Calculated properties

VPd2, (100) film, about 12 Å thick, with Ni for the outermost Pd by DFT (PBEsol) → workfunction 4.52 eV
RhSc6As2 (No. 189), (10-10) surface plane, 19.0 Å film by hybrid DFT (HSE06) → workfunction 2.78 eV
Mg4AgIn5, (110) film, about 9 Å thick, with Ga for the outermost In by DFT (r2SCAN) → workfunction 3.86 eV
Ti2VN3 (P21/m), (010) surface, 7.4 Å film by optB88-vdW → workfunction 3.38 eV
CaYPt4Sn2 (P-6m2), (11-20) surface, 4.5 Å film by hybrid DFT (HSE06) → workfunction 3.74 eV
Zn6Au2Pd (No. 12), (100) surface plane, 4.2 Å film by DFT (r2SCAN) → workfunction 4.14 eV
Ti2Ge (I4/mcm), (101) surface, 3.9 Å film by DFT (LDA) → workfunction 3.96 eV
NbGe (P213), (001) surface, 15.3 Å film by r2SCAN+SOC → workfunction 4.10 eV
SnInPd3 (No. 12), (100) surface plane, 9.7 Å film by DFT (r2SCAN) → workfunction 4.31 eV
Ag3Te (No. 139), (100) surface plane, 6.4 Å film by EV93 → workfunction 4.00 eV
Al3Ti4 (No. 176), (0001) surface plane, 6.7 Å film by DFT (PBEsol) → workfunction 4.42 eV
ZrCl (No. 164), sheet, 1 layer by r2SCAN+SOC → workfunction 4.50 eV
Cu2CaSi (No. 166), (11-20) surface plane, 6.1 Å film by MS0 → workfunction 4.01 eV
Cu2PtCo (No. 99), (110) surface plane, 5.6 Å film by DFT (r2SCAN) → workfunction 4.94 eV
Ag3Al (P-6m2), (11-20) surface, 7.2 Å film by HISS (remark: doubtful) → workfunction 4.27 eV
HfAs (Cmcm), (001) surface, 17.5 Å film by optB86b-vdW → workfunction 3.55 eV
Sc2Mn2Ga2C (C2/m), (010) surface, 6.6 Å film by DFT (r2SCAN) → workfunction 3.65 eV
Ti4InC2P (P-6m2), (11-20) surface, 7.8 Å film by DFT (PBEsol) → workfunction 3.75 eV
marcasite-type NiSe2, (001) surface plane, 5.4 Å film by DFT (PBEsol) → workfunction 4.85 eV
PtCo4Fe (No. 191), (10-10) surface plane, 10.4 Å film by DFT (r2SCAN) → workfunction 4.33 eV
Pb2AlTi5 (No. 140), (101) surface plane, 11.6 Å film by hybrid DFT (HSE06) → workfunction 3.83 eV
RuBiSb (P21/c), (100) surface, 11.4 Å film by hybrid DFT (HSE06) → workfunction 4.60 eV
Bi2Zn2Ba (No. 164), (10-11) surface plane, 7.2 Å film by DFT (PBEsol) → workfunction 3.81 eV
Ga3CoTi2 (No. 194), (10-10) surface plane, 8.7 Å film by DFT (LDA) (remark: doubtful) → workfunction 3.96 eV